Computed values

We ran r2SCAN on Ca3W3N5 [P-1, no. 2] and found that its ω_p is 1.52 eV, its root-mean-square Fermi velocity is 2.55 ×10⁵ m/s, its ρλ is 58.1 ×10⁻¹⁶ Ω m², its lowest plasma frequency ω_p is 0.80 eV, its maximum Drude plasma frequency is 1.94 eV and its product of resistivity and electron mean free path along the most favourable axis is 38.6 ×10⁻¹⁶ Ω m².
When VMnFeGe [F-43m, no. 216] is calculated with r2SCAN, the ω_p is 0.87 eV, the root-mean-square Fermi velocity is 2.21 ×10⁵ m/s and the ρλ is 148 ×10⁻¹⁶ Ω m².
We ran r2SCAN on InGa7Sn2 [Cmmm, no. 65] and found that its ω_p is 6.90 eV, its root-mean-square Fermi velocity is 10.8 ×10⁵ m/s, its ρλ is 11.6 ×10⁻¹⁶ Ω m², its lowest plasma frequency ω_p is 6.64 eV, its maximum Drude plasma frequency is 7.13 eV and its product of resistivity and electron mean free path along the most favourable axis is 10.4 ×10⁻¹⁶ Ω m².
When Zr2TaTe6 [C2/m] is calculated with r2SCAN+rVV10, the ω_p is 2.89 eV, the root-mean-square Fermi velocity is 4.89 ×10⁵ m/s, the ρλ is 30.3 ×10⁻¹⁶ Ω m², the lowest plasma frequency ω_p is 1.14 eV, the maximum Drude plasma frequency is 3.46 eV and the product of resistivity and electron mean free path along the most favourable axis is 21.4 ×10⁻¹⁶ Ω m².
We ran r2SCAN on Sc2Pd6B [R-3m, no. 166] and found that its ω_p is 3.15 eV, its root-mean-square Fermi velocity is 4.12 ×10⁵ m/s, its ρλ is 21.9 ×10⁻¹⁶ Ω m², its lowest plasma frequency ω_p is 2.74 eV, its maximum Drude plasma frequency is 3.83 eV and its product of resistivity and electron mean free path along the most favourable axis is 15.0 ×10⁻¹⁶ Ω m².
When WRh2Pt [I4/mmm, no. 139] is calculated with r2SCAN, the ω_p is 5.04 eV, the root-mean-square Fermi velocity is 4.34 ×10⁵ m/s, the ρλ is 9.53 ×10⁻¹⁶ Ω m², the lowest plasma frequency ω_p is 4.77 eV, the maximum Drude plasma frequency is 5.54 eV and the product of resistivity and electron mean free path along the most favourable axis is 7.47 ×10⁻¹⁶ Ω m².
When Mg2Co [Fddd, no. 70] is calculated with r2SCAN, the ω_p is 4.31 eV, the root-mean-square Fermi velocity is 6.62 ×10⁵ m/s, the ρλ is 20.1 ×10⁻¹⁶ Ω m², the lowest plasma frequency ω_p is 3.96 eV, the maximum Drude plasma frequency is 4.48 eV and the product of resistivity and electron mean free path along the most favourable axis is 19.2 ×10⁻¹⁶ Ω m².
When Sc6MnSn2 [P-62m, no. 189] is calculated with r2SCAN, the ω_p is 2.04 eV, the root-mean-square Fermi velocity is 2.27 ×10⁵ m/s, the ρλ is 31.9 ×10⁻¹⁶ Ω m², the lowest plasma frequency ω_p is 1.18 eV, the maximum Drude plasma frequency is 3.12 eV and the product of resistivity and electron mean free path along the most favourable axis is 15.9 ×10⁻¹⁶ Ω m².